Computed values

r2SCAN+D3(BJ) gives Sn$_4$S$_5$Te$_3$ (P3m1) a cell parameter a of 3.818 Å and a lattice parameter c of 24.94 Å.

r2SCAN gives Fr2KAgF6 (Fm-3m) a cell parameter a of 9.297 Å.

r2SCAN predicts that HfFe$_5$B$_2$ (Immm) has a cell parameter a of 3.184 Å, a unit-cell edge length b of 6.575 Å and a lattice parameter c of 8.440 Å.

PBEsol gives a (100) surface slab of BaRh$_2$GeP (slab thickness of about 8 Å) a cell parameter a of 3.987 Å, a unit-cell edge length b of 12.66 Å, an average distance from each atom to its closest neighbor of 2.500 Å and a vertical height h between the lowest and highest atoms of 6.673 Å.

r2SCAN predicts that Si substituting for C in Zr2NbCN2 (P-3m1) (25% Si) has a cell parameter a of 3.281 Å, a lattice parameter c of 7.982 Å, an average bond length at the dopant site (6 nearest neighbors) of 2.465 Å and a relative change in mean atomic volume of 4.196 %.

r2SCAN gives Sn substituting for Zn in PdCu6Zn (P-6m2) (1 in 6) a cell parameter a of 5.189 Å, a lattice parameter c of 4.232 Å, an average bond length at the dopant site (12 nearest neighbors) of 2.669 Å and a relative change in mean atomic volume of 1.295 %.

r2SCAN predicts that Zn$_\text{Au}$ (next to 5 Au, 4 Sc and 1 V) in ScVAu$_4$ (P4/mmm) (substituted fraction x = 1/16) has a cell parameter a of 3.475 Å, a lattice parameter c of 8.612 Å, an average bond length at the dopant site (10 nearest neighbors) of 2.833 Å and a relative change in mean atomic volume of -0.645 %.

PBEsol gives YGaAlN$_3$ (Imm2) a cell parameter a of 3.334 Å, a unit-cell edge length b of 3.328 Å, a lattice parameter c of 14.03 Å, a ρ of 4.855 g/cm^3, an average distance from each atom to its closest neighbor of 1.995 Å and a mean interatomic distance between yttrium and its 4 nearest neighbouring atoms of 2.203 Å.

r2SCAN gives Ga substituting for Mg (site 2 of 2) in Mg2SnSiAs4 (I-4) (1 in 10) a cell parameter a of 5.944 Å, a lattice parameter c of 11.53 Å, an average bond length at the dopant site (4 nearest neighbors) of 2.531 Å and a relative change in mean atomic volume of -0.081 %.

r2SCAN gives Mg$_4$HfAg$_5$ (P4/mmm) a cell parameter a of 3.212 Å, a lattice parameter c of 17.70 Å, a ρ of 7.410 g/cm^3, an average distance from each atom to its closest neighbor of 2.868 Å and a shortest nearest-neighbor distance of 2.854 Å.

r2SCAN predicts that Hf$_2$GeSb (P6$_3$/mmc) has a cell parameter a of 3.933 Å and a lattice parameter c of 13.14 Å.

r2SCAN predicts that TlCu$_2$InCl$_6$ (R$\bar{3}$) has a cell parameter a of 6.670 Å and a lattice parameter c of 21.58 Å.

r2SCAN predicts that PdSi2P3 (Imm2) has a cell parameter a of 3.546 Å, a unit-cell edge length b of 11.31 Å and a lattice parameter c of 5.484 Å.

HSE06 gives Ca$_2$BiTaO$_6$ (R$\bar{3}$) a cell parameter a of 5.861 Å and a lattice parameter c of 14.19 Å.

PBEsol predicts that Cu$_\text{Fe}$ in ε-iron (substituted fraction x = 1/36) (remark: doubtful) has a cell parameter a of 2.433 Å, a lattice parameter c of 3.870 Å, an average bond length at the dopant site (12 nearest neighbors) of 2.447 Å and a relative change in mean atomic volume of 1.051 %.

r2SCAN gives Sb$_\text{Ta}$ in C40 tantalum disilicide (11.1% Sb substitution) a cell parameter a of 4.802 Å, a lattice parameter c of 6.677 Å, an average bond length at the dopant site (10 nearest neighbors) of 2.831 Å and a relative change in mean atomic volume of 3.078 %.

r2SCAN+D3(BJ) gives Ti$_2$SbTe$_2$ (R$\bar{3}$m) a cell parameter a of 3.841 Å and a lattice parameter c of 29.28 Å.

r2SCAN predicts that Cd$_\text{Sb}$ (5-fold site) in Sr$_2$Ir$_4$SnSb$_3$ (C222) (substituted fraction x = 1/9) has a cell parameter a of 6.374 Å, a unit-cell edge length b of 6.409 Å, a lattice parameter c of 10.83 Å, an average bond length at the dopant site (5 nearest neighbors) of 2.780 Å and a relative change in mean atomic volume of 0.840 %.

r2SCAN predicts that Cd$_\text{Mg}$ in MgLaCuGa (F$\bar{4}$3m) (substituted fraction x = 1/8) has a cell parameter a of 6.993 Å, an average bond length at the dopant site (8 nearest neighbors) of 3.053 Å and a relative change in mean atomic volume of -0.153 %.

r2SCAN predicts that S$_\text{Br}$ in CsTlBr$_2$ (R$\bar{3}$m) (substituted fraction x = 1/14) has a cell parameter a of 4.922 Å, a lattice parameter c of 23.98 Å, an average bond length at the dopant site (6 nearest neighbors) of 3.315 Å and a relative change in mean atomic volume of -1.782 %.

r2SCAN predicts that Ge substituting for Se in stannite Cu2CdSnSe4 (I-42m) (1 in 16) has a cell parameter a of 5.829 Å, a lattice parameter c of 11.55 Å, an average bond length at the dopant site (4 nearest neighbors) of 2.501 Å and a relative change in mean atomic volume of -0.134 %.

r2SCAN gives Ge$_\text{Sb}$ (next to 3 Ag) in Ba$_2$AgAuSb$_2$ (P$\bar{6}$m2) (substituted fraction x = 1/8) a cell parameter a of 4.778 Å, a lattice parameter c of 9.487 Å, an average bond length at the dopant site (3 nearest neighbors) of 2.611 Å and a relative change in mean atomic volume of -0.948 %.

r2SCAN gives NaLiTa2Te4 (C2/m) a cell parameter a of 6.560 Å, a unit-cell edge length b of 3.789 Å, a lattice parameter c of 15.42 Å, a ρ of 7.816 g/cm^3, an average distance from each atom to its closest neighbor of 2.864 Å and a mean interatomic distance between tantalum and its 6 nearest neighbouring atoms of 2.810 Å.

r2SCAN gives Zr$_\text{Nb}$ in niobium gallium carbide MAX phase (substituted fraction x = 1/16) a cell parameter a of 3.147 Å, a lattice parameter c of 13.60 Å, an average bond length at the dopant site (3 nearest neighbors) of 2.265 Å and a relative change in mean atomic volume of 0.918 %.